Q: What does r²SCAN give for Ba6In4NHOF24 [P1, No. 1]?
A: The magnetization M is 0.0 Bohr magnetons per atom.

Task: estimate the r2SCAN+rVV10 result for LaBiSbO6 [P2/c, No. 13].
Answer: magnetization M 0.0 Bohr magnetons per atom

Task: estimate the r²SCAN result for La2Fe3Sn5 [C2/m, No. 12].
Answer: magnetization M 0.0 Bohr magnetons per atom

Task: estimate the r2SCANh result for CsAuI4O12 [P-1, No. 2].
Answer: magnetization M 0.0 Bohr magnetons per atom

Task: estimate the r²SCAN result for Hf2SiN4 [Pca21, No. 29].
Answer: magnetization M 0.0 Bohr magnetons per atom

Q: What does r²SCAN give for Mn4Zn5Ga [P4/m, No. 83]?
A: The magnetization M is 0.0 Bohr magnetons per atom.

Task: estimate the r²SCAN result for Ta3WMo [C2/m, No. 12].
Answer: magnetization M 0.0 Bohr magnetons per atom

Q: What does r²SCAN give for ThTcCo3 [P-6m2, No. 187]?
A: The magnetization M is 0.0 Bohr magnetons per atom.